As1 N6 Sb1 (R3, No. 146), +1% uniaxial strain along [11-20] by DFT-r2SCAN -> unit-cell parameter a 7.037 Å, length of lattice vector c 6.564 Å, D_calc 4.930 g/cc, mean NN distance 1.579 Å, shortest Sb–neighbor distance in the first coordination shell 2.160 Å, maximum first-shell bond length around antimony 2.169 Å
Hf1 S2 Se2 Sn1 (Cm, No. 8), -4.5% uniaxial strain along [001] by r²SCAN+D3(BJ) -> unit-cell parameter a 13.60 Å, b 3.754 Å, length of lattice vector c 6.224 Å, D_calc 5.989 g/cc, mean NN distance 2.569 Å, maximum first-shell bond length around tin 2.657 Å